DFT results

Crystal	Space group	Functional	Result
2H-LiNbSe2	-	r2SCAN	E_hull 0.0 meV per atom; crystal binding energy relative to isolated atoms 4.51 eV/atom; mass per unit volume 5.87 g/cm3
CaCu3Al2	P6/mmm	r2SCAN	bare Drude plasma energy 5.80 eV; smallest principal Drude plasma energy ħω_p 5.15 eV; energy of the lowest-lying plasmon 13.72 eV; negative of the ratio of the real to the imaginary part of the permittivity at 633 nm 0.56; solar energy absorption of an opaque layer 31 %; T_lum (film thickness 10 nm) 36 %
DyCo4B4 (dysprosium cobalt boride)	P4_2/nmc, No. 137	r2SCAN	modulus of the boron nuclear quadrupole coupling e²Qq/h 0.586 MHz; highest B NQR frequency 0.297 MHz
MgIn2Te4 (magnesium indium telluride)	R-3m, No. 166	r2SCAN+rVV10	barycentre of the filled part of the Te 5p band referenced to the valence band edge Ev -2.26 eV